{"formula": "ZrNa2SeO6", "sg": "R-3, No. 148", "case": "in the unit cell of Na2ZrTeO6", "xc": "DFT-PBEsol", "bulk modulus B0 [GPa]": 103}
{"formula": "anti-CdI2-type Ti2O", "sg": "P-3m1, No. 164", "xc": "TM", "V/N [Å³/atom]": 12.2}
{"formula": "Al2WTi2", "sg": "C2/m, No. 12", "case": "under 10 GPa", "xc": "DFT-HSE06", "V/N [Å³/atom]": 15.0}
{"formula": "Ta3W2Mo", "sg": "Cmmm", "xc": "EAM (force field)", "V/N [Å³/atom]": 16.8}
{"formula": "TiVPtS6", "sg": "Cm", "case": "-3% biaxial strain in the (010) plane", "xc": "PBEsol+DMFT", "maximum long-time d-shell magnetic moment in the paramagnetic phase [μB]": 0.910, "highest instantaneous on-site magnetic moment of the d electrons [μB]": 1.918, "ratio of the quasiparticle effective mass to the band mass": 1.793}
{"formula": "SrAsP2", "sg": "P-1", "case": "on the lattice of BaAsP2", "xc": "evGW0@PBEsol", "calculated lowest direct bandgap [eV]": 1.656}
{"formula": "ordered In0.4Al0.6As0.2P0.8", "sg": "R3m, No. 160", "case": "under biaxial strain of -1.6% in the (0001) plane", "xc": "MACE-MPA-0 (machine-learned potential)", "strain energy per atom [meV per atom]": 6.324, "average in-plane normal stress (+ tensile, − compressive) [GPa]": -2.753}
{"formula": "V5Ge3", "sg": "P6_3/mcm, No. 193", "case": "ε_[1-100] = +1%, uniaxial", "xc": "PBEsol+DMFT", "maximum long-time d-shell magnetic moment in the paramagnetic phase [μB]": 0.650, "highest instantaneous on-site magnetic moment of the d electrons [μB]": 2.043, "ratio of the quasiparticle effective mass to the band mass": 1.569}
{"formula": "In2ZnAg", "sg": "R-3m, No. 166", "case": "under biaxial strain of -1.2% in the (0001) plane", "xc": "DFT-PBEsol", "V/N [Å³/atom]": 19.7}
{"formula": "Al4InRhSc", "sg": "P4/mmm, No. 123", "xc": "DFT-HSE06", "remark": "without LO-TO splitting", "ω_max(Γ) [cm-1]": 372}
{"formula": "ordered Hg0.5Zn0.5S0.75Te0.25", "sg": "R3m, No. 160", "case": "under biaxial strain of +0.5% in the (11-20) plane", "xc": "SOGGA", "V/N [Å³/atom]": 24.0}
{"formula": "BiSeBr", "sg": "P2_1/m, No. 11", "xc": "HSE06+D3", "density [g/cm3]": 6.223, "mean NN distance [Å]": 2.875, "unit cell dimension a [Å]": 6.442, "b lattice parameter [Å]": 4.151, "unit-cell edge length c [Å]": 7.343, "lattice angle β of the conventional cell [°]": 90.86, "measured": "BiSeBr (Pnma): density 6.94 g/cm³ (298 K, X-ray)"}